{"compound": "Ba3(BO3)As", "space_group": "P63/mmc", "system": "Be on B's site, in the growth that favours it most", "method": "r2SCAN with HSE06 band edges", "formation energy (EF = Eg/2) [eV]": -0.10}
{"compound": "Y3Al3Si", "space_group": "Imm2", "method": "DFT (r2SCAN)", "product of resistivity and electron mean free path along the least favourable axis [×10⁻¹⁶ Ω m²]": 68.6}
{"compound": "Rb2Ag3PaBr12", "space_group": "R-3m", "method": "r2SCAN+rVV10", "asymmetry parameter of the electric field gradient at Ag": 0.04}
{"compound": "Ba2AuZn4Al3", "space_group": "P-4m2", "system": "197Au Mössbauer spectrum", "method": "DFT (r2SCAN)", "gold quadrupole splitting Δ [mm/s]": 3.10, "EFG Vzz (Au) [×10²¹ V/m²]": 29.2, "asymmetry parameter of the electric field gradient at Au": 0.00}
{"compound": "SrAs2O6", "space_group": "P-31m", "system": "Ni on As's site", "method": "r2SCAN with HSE06 band edges", "triple acceptor level (2−/3−) below Ec [eV]": 0.38}
{"compound": "La2CoIr3P4", "space_group": "P-4m2", "method": "r2SCAN + spin-orbit coupling", "anisotropy constant K [MJ/m³]": 1.09, "magnetocrystalline anisotropy energy [meV per magnetic atom]": 1.1}
{"compound": "Mn6Ni16As7", "space_group": "Fm-3m", "method": "DFT (r2SCAN)", "CIELAB a*": 3}
{"compound": "Sr2NbN3", "space_group": "C2/c", "system": "Sr_{i} center", "method": "r2SCAN with HSE06 band edges", "remark": "further charges may be stable", "donor level (+/0) below Ec [eV]": 0.68}
{"compound": "Sc4IrCu3", "space_group": "R-3m", "method": "DFT (r2SCAN)", "EFG Vzz (Ir) [×10²¹ V/m²]": 0.38, "asymmetry parameter of the electric field gradient at Ir": 0.00, "magnitude of CQ(Ir) [MHz]": 7.49, "highest nuclear quadrupole resonance frequency of iridium [MHz]": 3.74}
{"compound": "Tl(0001) on KBr(110)", "method": "r2SCAN+rVV10", "interface distance d_int [Å]": 3.20}
{"compound": "Sc4AuGeC", "space_group": "Cmcm", "method": "DFT (r2SCAN)", "EFG Vzz (Au) [×10²¹ V/m²]": 48.1, "asymmetry parameter of the electric field gradient at Au": 0.14, "magnitude of CQ(Au) [MHz]": 636, "highest nuclear quadrupole resonance frequency of gold [MHz]": 319}
{"compound": "Bi4O4Se3", "space_group": "Amm2", "system": "hole carriers", "method": "HSE06 + spin-orbit coupling", "thermopower at 600 K for a doping level of 1e+21 cm⁻³ [uV/K]": 30}